formula; case; theory; remark; result
non-crystalline In-Zn oxide of metal composition In:Zn = 5:1; "O atom (bonded to 2 In and 2 Zn; 3.55 Å from the defect) at an O vacancy holding two H (charge +2; as one H on metal and a hydroxyl; the missing O was bonded to 3 In; nearest metals In at 2.0 Å, In at 2.1 Å, In at 2.3 Å, Zn at 3.4 Å and In at 3.6 Å)"; HSE06 on r2SCAN geometries; "such values missed their lab check; a learned potential made the glass"; ¹⁷O C_Q 3.10 MHz
amorphous oxide with a metal composition of In:Ga:Zn = 2:3:1; "O atom (bonded to 3 In and 1 Ga; 3.51 Å from the defect) at interstitial H (charge -1; as H on metal; nearest metals Ga at 1.5 Å, Ga at 2.5 Å, Ga at 2.7 Å, In at 2.9 Å and In at 3.2 Å)"; HSE06 on r2SCAN geometries; "such values missed their lab check; a learned potential made the glass; usually not the lowest form at this charge"; ¹⁷O C_Q 2.24 MHz
non-crystalline Ga-Zn oxide of metal composition Ga:Zn = 5:1; "O atom (bonded to 2 Ga and 1 Zn; 2.61 Å from the defect) at an O vacancy holding one H (charge +1; as H on metal; the missing O was bonded to 2 Ga and 1 Zn; nearest metals Ga at 1.8 Å, Ga at 2.2 Å, Zn at 2.4 Å, Ga at 2.9 Å and Ga at 3.1 Å)"; HSE06 on r2SCAN geometries; "such values missed their lab check; a learned potential made the glass"; ¹⁷O C_Q 3.43 MHz
amorphous oxide with a metal composition of In:Ga:Zn = 3:1:2; "O atom (bonded to 3 In and 1 Zn; 3.00 Å from the defect) at interstitial H (charge -1; as a hydroxyl; nearest metals Zn at 2.4 Å, Zn at 2.5 Å, Ga at 2.9 Å, Ga at 3.2 Å and In at 3.3 Å)"; HSE06 on r2SCAN geometries; "such values missed their lab check; a learned potential made the glass; it may ionize in a larger cell; metals trap two of the electrons, and in HSE06 such forms are almost never as stable as charge +1; includes a lasting rearrangement of the glass"; ¹⁷O C_Q -2.77 MHz
amorphous In-Zn oxide (In:Zn = 1:3); "O atom (bonded to 2 In and 2 Zn; 3.85 Å from the defect) at an O vacancy holding two H (charge 0; as two H on metals; the missing O was bonded to 3 In and 1 Zn; nearest metals In at 1.7 Å, Zn at 2.3 Å, In at 2.4 Å, In at 2.7 Å and In at 3.6 Å)"; r2SCAN; "such values missed their lab check; a learned potential made the glass; the sign means little, as η is near 1"; "¹⁷O C_Q 1.61 MHz; ηQ 0.96"
non-crystalline Ga-Zn oxide of metal composition Ga:Zn = 1:1; "O atom (bonded to 3 Ga; 3.61 Å from the defect) at interstitial H (charge -1; as H on metal; nearest metals Zn at 1.6 Å, Zn at 2.0 Å, Zn at 3.2 Å, Ga at 3.2 Å and Zn at 3.5 Å)"; LAK on r2SCAN geometries; "such values missed their lab check; a learned potential made the glass; usually not the lowest form at this charge"; ¹⁷O C_Q 5.31 MHz
non-crystalline In-Ga oxide of metal composition In:Ga = 1:2; "O atom (bonded to 3 Ga; 3.04 Å from the defect) at an O vacancy (charge 0; the missing O was bonded to 1 In and 3 Ga; nearest metals Ga at 1.6 Å, Ga at 1.7 Å, Ga at 2.3 Å, In at 2.7 Å and Ga at 3.2 Å)"; LAK on r2SCAN geometries; "such values missed their lab check; a learned potential made the glass"; ¹⁷O C_Q 5.21 MHz
amorphous In-Ga-Zn oxide (In:Ga:Zn = 5:1:6); "O atom (bonded to 2 In, 1 Ga and 1 Zn; 2.63 Å from the defect) at interstitial H (charge -1; as a hydroxyl; nearest metals In at 2.6 Å, In at 2.6 Å, In at 2.6 Å, Ga at 2.7 Å and Zn at 2.9 Å)"; HSE06 on r2SCAN geometries; "such values missed their lab check; a learned potential made the glass; it may ionize in a larger cell; metals trap two of the electrons, and in HSE06 such forms are almost never as stable as charge +1; includes a lasting rearrangement of the glass"; ¹⁷O C_Q 3.71 MHz
amorphous In-Zn oxide (In:Zn = 1:1); O atom (bonded to 3 In at 2.10 to 2.16 Å), defect-free, quenched sample 6; r2SCAN; "such values missed their lab check; a learned potential made the glass"; "¹⁷O C_Q 2.30 MHz; ηQ 0.28"
amorphous In-Ga oxide (In:Ga = 1:1); "O atom (bonded to 2 In and 2 Ga; 3.81 Å from the defect) at interstitial H (charge -1; as H on metal; nearest metals Ga at 1.6 Å, In at 2.0 Å, Ga at 2.7 Å, In at 2.7 Å and Ga at 3.3 Å)"; r2SCAN; "such values missed their lab check; a learned potential made the glass; usually not the lowest form at this charge"; "¹⁷O C_Q 3.62 MHz; ηQ 0.51"
amorphous oxide with a metal composition of In:Ga:Zn = 3:1:1; "O atom (neighbours In at 2.04 Å (which has 5 O), In at 2.08 Å (5 O), In at 2.11 Å (5 O); 2.85 Å from the defect) at an O vacancy with one H 3.6 Å away (charge -1; as H on metal; the missing O was bonded to 2 In and 1 Zn; the metals nearest to the vacant site are In at 1.6 Å, In at 2.1 Å, In at 2.2 Å, Zn at 2.6 Å and Zn at 3.1 Å)"; r2SCAN; "such values missed their lab check; a learned potential made the glass; it may ionize in a larger cell; metals trap two of the electrons, and in HSE06 such forms are almost never as stable as charge +1"; "¹⁷O C_Q 4.94 MHz; ηQ 0.57"
amorphous oxide with a metal composition of In:Ga:Zn = 4:2:3; "O atom (bonded to 2 In, 1 Ga and 1 Zn; 3.85 Å from the defect) at an O vacancy holding one H (charge -1; as H on metal; the missing O was bonded to 2 In and 1 Ga; nearest metals In at 1.8 Å, In at 1.8 Å, Ga at 2.1 Å, In at 3.1 Å and Ga at 3.2 Å)"; LAK on r2SCAN geometries; "such values missed their lab check; a learned potential made the glass; it may ionize in a larger cell; metals trap two of the electrons, and in HSE06 such forms are almost never as stable as charge +1"; ¹⁷O C_Q 2.30 MHz
amorphous In-Zn oxide (In:Zn = 1:2); "O atom (bonded to 2 In and 2 Zn; 2.95 Å from the defect) at an O vacancy (charge +2; the missing O was bonded to 2 In and 2 Zn; nearest metals Zn at 2.2 Å, In at 2.5 Å, Zn at 2.6 Å, In at 2.6 Å and Zn at 3.3 Å)"; r2SCAN; "such values missed their lab check; a learned potential made the glass"; "¹⁷O C_Q -2.56 MHz; ηQ 0.87"
non-crystalline In-Ga oxide of metal composition In:Ga = 2:1; "O atom (bonded to 3 In and 1 Ga; 3.00 Å from the defect) at an O vacancy holding two H (charge +2; as one H on metal and a hydroxyl; the missing O was bonded to 2 In and 1 Ga; nearest metals Ga at 1.9 Å, In at 2.2 Å, In at 2.2 Å, In at 3.4 Å and In at 3.7 Å)"; HSE06 on r2SCAN geometries; "such values missed their lab check; a learned potential made the glass"; ¹⁷O C_Q -3.32 MHz
amorphous oxide with a metal composition of In:Ga:Zn = 1:4:1; O atom (bonded to 1 In and 2 Ga at 1.89 to 2.04 Å), quenched sample no. 3, free of defects; HSE06 on r2SCAN geometries; "such values missed their lab check; a learned potential made the glass"; ¹⁷O C_Q 6.40 MHz
non-crystalline In₂O₃; "O atom (neighbours In at 2.07 Å (which has 4 O), In at 2.14 Å (5 O), In at 2.19 Å (6 O), In at 2.25 Å (5 O); 2.76 Å from the defect) at interstitial H (charge -1; as H on metal; nearest metals In at 1.9 Å, In at 2.8 Å, In at 2.8 Å, In at 3.1 Å and In at 3.5 Å)"; r2SCAN; "such values missed their lab check; a learned potential made the glass; usually not the lowest form at this charge"; "¹⁷O C_Q -2.67 MHz; ηQ 0.74"
non-crystalline In-Ga oxide of metal composition In:Ga = 1:5; "O atom (bonded to 1 In and 2 Ga; 2.95 Å from the defect) at an O vacancy (charge +2; the missing O was bonded to 4 Ga; nearest metals Ga at 2.1 Å, Ga at 2.3 Å, Ga at 2.4 Å, Ga at 2.7 Å and Ga at 3.1 Å)"; LAK on r2SCAN geometries; "such values missed their lab check; a learned potential made the glass; includes a lasting rearrangement of the glass"; ¹⁷O C_Q 6.50 MHz
amorphous oxide with a metal composition of In:Ga:Zn = 2:1:3; "O atom (bonded to 1 Ga and 3 Zn; 3.12 Å from the defect) at an O vacancy holding one H (charge -1; as H on metal; the missing O was bonded to 2 In and 1 Ga; nearest metals In at 1.9 Å, Ga at 1.9 Å, In at 2.4 Å, Zn at 2.6 Å and Zn at 3.3 Å)"; HSE06 on r2SCAN geometries; "such values missed their lab check; a learned potential made the glass; it may ionize in a larger cell; metals trap two of the electrons, and in HSE06 such forms are almost never as stable as charge +1"; ¹⁷O C_Q -3.36 MHz
amorphous In-Ga-Zn oxide (In:Ga:Zn = 1:1:4); "O atom (bonded to 1 In and 2 Zn; to 1 In and 3 Zn without the defect; 3.02 Å from the defect) at interstitial H (charge +1; as a hydroxyl; nearest metals Zn at 2.4 Å, Zn at 2.4 Å, Zn at 2.5 Å, Zn at 2.7 Å and In at 2.7 Å)"; r2SCAN; "such values missed their lab check; a learned potential made the glass; the sign means little, as η is near 1"; "¹⁷O C_Q 2.82 MHz; ηQ 0.94"
amorphous In-Ga-Zn oxide (In:Ga:Zn = 3:2:1); "O atom (bonded to 3 In; 3.25 Å from the defect) at an O vacancy holding two H (charge 0; as two H on metals; the missing O was bonded to 3 In and 1 Ga; nearest metals In at 2.1 Å, Ga at 2.2 Å, In at 2.4 Å, In at 2.4 Å and Ga at 3.7 Å)"; LAK on r2SCAN geometries; "such values missed their lab check; a learned potential made the glass"; ¹⁷O C_Q 4.32 MHz
a-InGaZnO₄ cooled at a rate of 270 × 10¹² K/s; "O atom (bonded to 1 In and 2 Ga; 3.31 Å from the defect) at an O vacancy with one H 2.7 Å away (charge -1; as H on metal; the missing O was bonded to 1 In, 1 Ga and 1 Zn; the metals nearest to the vacant site are In at 1.3 Å, Ga at 1.6 Å, Zn at 2.7 Å, In at 3.1 Å and Ga at 3.4 Å)"; HSE06 on r2SCAN geometries; "such values missed their lab check; a learned potential made the glass; metals trap two of the electrons, and in HSE06 such forms are almost never as stable as charge +1"; ¹⁷O C_Q 4.80 MHz
amorphous oxide with a metal composition of In:Ga:Zn = 4:1:1; O atom (bonded to 3 In at 2.11 to 2.15 Å), quenched sample no. 7, free of defects; r2SCAN; "such values missed their lab check; a learned potential made the glass"; "¹⁷O C_Q 5.68 MHz; ηQ 0.26"
amorphous In-Ga-Zn oxide (In:Ga:Zn = 1:3:6); "O atom (bonded to 1 Ga and 3 Zn; 2.76 Å from the defect) at an O vacancy holding two H (charge 0; as two H on metals; the missing O was bonded to 1 Ga and 3 Zn; nearest metals Ga at 1.6 Å, Zn at 2.1 Å, Zn at 2.2 Å, Zn at 2.7 Å and Zn at 3.4 Å)"; r2SCAN; "such values missed their lab check; a learned potential made the glass"; "¹⁷O C_Q 2.64 MHz; ηQ 0.83"
non-crystalline In-Zn oxide of metal composition In:Zn = 1:5; "O atom (bonded to 4 Zn; 2.93 Å from the defect) at an O vacancy holding one H (charge +1; as H on metal; the missing O was bonded to 4 Zn; nearest metals Zn at 1.9 Å, Zn at 2.0 Å, Zn at 2.1 Å, Zn at 2.1 Å and Zn at 3.5 Å)"; LAK on r2SCAN geometries; "such values missed their lab check; a learned potential made the glass"; ¹⁷O C_Q 1.09 MHz